First-principles data

Crystal  System  Theory  Remark  Result
dissociation of adsorbed NiF2 into adsorbed NiF and an adsorbed F atom on Ni-terminated δ-Ni2Si(100) (axes b < a < c)  -  harmonic transition-state theory on r²SCAN+rVV10//rev-vdW-DF2  the same calculation in rev-vdW-DF2 missed its lab check on barriers; may include the slab's own magnetism; no saddle, as the path falls straight to the products  log10 of the backward rate constant in site⁻¹ s⁻¹ at 300 °C and unit coverages 8.0
AlCpCl2 adsorbed on Al/Ir-terminated IrAl(110)  -  rev-vdW-DF2  -  length of the Al–C bond in the adsorbed state 2.14 Å; largest Al-Cl bond length inside the adsorbate 2.28 Å
the reaction CH3N(CH2)CH3* → CH3N(CH)CH3* + H* on Co(0001)  -  rev-vdW-DF2  this method missed its lab check  forward barrier Ea,fwd, referenced to the adsorbed reactant 0.54 eV
an O vacancy in amorphous In-Ga-Zn oxide (In:Ga:Zn = 1:4:1)  174-atom sample no. 6  r2SCAN  a learned potential made the glass; not checked against measurements  average site energy over all O sites, referenced to the lowest-energy configuration found, q = +2, local relaxation only 1.80 eV; σE over all O sites (q = +2, each only locally relaxed) 0.81 eV
aluminum- and scandium-doped Pca2_1 HfO2 with the two dopants on 6.25% and 6.25% of the cation sites respectively and 3.12% of the O sites vacant for charge compensation  zero pressure, single Hf28Al2Sc2O62 SQS realization, uniform (no nucleation or domain walls) switching through the tetragonal phase  r²SCAN+rVV10  not checked against measurements; the tetragonal structure is distorted  barrier height for polarization switching 33.5 meV per formula unit; energy of the switched state relative to the initial state, with the dopant sites unchanged -6.2 meV per formula unit; spontaneous polarisation along c, taken as half the switched charge 41.4 μC cm⁻²
CH2CH* + O* -> CH2C* + OH* on Ru (10-15)  -  harmonic transition-state theory on optB88-vdW//rev-vdW-DF2  the same calculation in rev-vdW-DF2 missed its lab check on barriers  common logarithm of the rate constant of the forward reaction in s⁻¹ per site, at 200 °C and unit coverages 0.3; common logarithm of the rate constant of the forward reaction in s⁻¹ per site, at 300 °C and unit coverages 2.6; common logarithm of the rate constant of the forward reaction in s⁻¹ per site, at 400 °C and unit coverages 4.2; log10 of the backward rate constant in site⁻¹ s⁻¹ at 300 °C and unit coverages -0.2
gas-phase dissociative ionization e⁻ + W(CO)5(CNMe) → W(CO)4(CNMe) + CO⁺ + 2 e⁻  CNMe: methyl isocyanide  r²SCAN-D4//ωB97X-D3(BJ)  not checked against measurements  thermodynamic threshold energy at 0 K 15.90 eV
amorphous mixed oxide of indium, gallium and zinc in the atomic proportions 4:2:3  96 O atoms, defect-free, melt-quenched sample 1  HSE06 on r²SCAN geometries  such values missed their lab check; a learned potential made the glass  average absolute nuclear quadrupole coupling constant C_Q of ¹⁷O across all sites 3.46 MHz; average absolute nuclear quadrupole coupling constant (C_Q) of ¹⁷O for the 37 sites with 3-fold metal coordination 4.87 MHz; average absolute nuclear quadrupole coupling constant (C_Q) of ¹⁷O for the 59 sites with 4-fold metal coordination 2.58 MHz
gas-phase formation of Pt(CH2CHCH2)(CH3) and Al(CH2CHCH2)(CH3)2 from Pt(CH2CHCH2)2 and Al(CH3)3 via ligand exchange  -  transition-state theory with Eckart tunneling on ωB97M-V//ωB97X-D3(BJ)  not checked against measurements; in ωB97M-V at 300 °C it's limited by the products' separation, so only an upper bound  log10 of the per-collision reaction probability at 100 °C in the high-pressure limit -14.7; log10 of the per-collision reaction probability at 200 °C in the high-pressure limit -11.2; log10 of the per-collision reaction probability at 300 °C in the high-pressure limit -9.1; log10 of the per-collision reaction probability at 400 °C in the high-pressure limit -8.3
low quartz (SiO2)  complex formed by a fluorine-for-oxygen substitution and a carbon-for-silicon substitution, charge 0, spin 1/2, about C1 symmetry, nucleus: O with 2 Si at 1.61 Å, 3.76 Å from the atom with the most spin  r²SCAN on HSE06 geometries  -  electric quadrupole interaction constant eQV_zz/h of O-17 -5.30 MHz; integrated spin magnetization in the atom's Voronoi volume 0.004 electrons
amorphous indium-gallium oxide (3:1 In:Ga)  O atom (bonded to 4 In at 2.11 to 2.34 Å), defect-free, melt-quenched sample 3  r²SCAN with semicore states  such values missed their lab check; a learned potential made the glass  C_Q(¹⁷O) 1.49 MHz
amorphous indium-zinc oxide (5:1 In:Zn)  O atom (bonded to 3 In and 1 Zn; 3.29 Å from the defect) at an O vacancy (charge +2; the missing O was bonded to 4 In; nearest metals In at 2.1 Å, In at 2.2 Å, In at 2.3 Å, In at 2.3 Å and In at 3.4 Å)  HSE06 on r²SCAN geometries  such values missed their lab check; a learned potential made the glass; includes a lasting rearrangement of the glass; the sign means little, as η is near 1  C_Q(¹⁷O) 1.02 MHz